Simulation summary

crystal, system, theory, remark, result
interstitial H in amorphous In-Sn oxide (In:Sn = 5:1), "155-atom sample no. 3, Fermi level at the conduction band minimum, against ½H2", HSE06 (relaxed in HSE06), a learned potential made the glass; not checked against measurements, "formation energy at the most stable site (charge +1) -1.69 eV; formation energy at the most stable site (charge -1, counting only the hydride at -1) 0.99 eV"
hydrogen interstitial (H_i) in a-In-Si-Zn-O with In:Si:Zn = 3:1:2, "realization no. 1 of the 145-atom cell, electron chemical potential at the CBM, atomic reference ½H2", HISS, a learned potential made the glass; not checked against measurements, "formation energy at the most stable site (charge +1) -0.82 eV; formation energy at the most stable site (charge -1, counting only the hydride at -1) 0.51 eV"
interstitial H in amorphous In-Sn oxide (In:Sn = 9:1), "153-atom sample no. 3, Fermi level at the conduction band minimum, against ½H2", DD-PBE0, a learned potential made the glass; not checked against measurements, "formation energy at the most stable site (charge +1) -1.22 eV; formation energy at the most stable site (charge -1, counting only the hydride at -1) 0.96 eV"
"H_i defect in amorphous In-Zn oxide, cation ratio In:Zn = 5:1", "realization no. 7 of the 174-atom cell, electron chemical potential at the CBM, atomic reference ½H2", HSE06 (relaxed in HSE06), a learned potential made the glass; not checked against measurements, "formation energy at the most stable site (charge -1, as a hydroxyl beside two trapped electrons) 0.55 eV"